Computed values

r2SCAN+rVV10 gives C4H9Br2NO2Pb2 (space group P-1) an elastic constant (C45) of 0.9 GPa, an elastic constant (C46) of 0.3 GPa and an elastic constant (C56) of -0.9 GPa.
r2SCAN meta-GGA predicts that Mg4TiZn5 (space group P4/mmm, tetragonal) has an elastic constant (C11) of 96.2 GPa, an elastic constant (C12) of 45.9 GPa, an elastic constant (C13) of 60.6 GPa, an elastic constant (C33) of 72.3 GPa, an elastic constant (C44) of 57.4 GPa and an elastic constant (C66) of 58.6 GPa.
r2SCAN+rVV10 predicts that CdZn2PBr3 (space group Pm, monoclinic) has an elastic constant (C44) of 14.8 GPa, an elastic constant (C55) of 4.6 GPa, an elastic constant (C66) of 11.3 GPa, an elastic constant (C15) of -0.8 GPa, an elastic constant (C25) of -1.0 GPa and an elastic constant (C35) of -0.4 GPa.
r2SCAN meta-GGA gives Sr2ZrF8 (space group C2/m) an elastic constant (C11) of 78.0 GPa, an elastic constant (C12) of 60.3 GPa, an elastic constant (C13) of 36.8 GPa, an elastic constant (C22) of 187 GPa, an elastic constant (C23) of 43.3 GPa and an elastic constant (C33) of 93.6 GPa.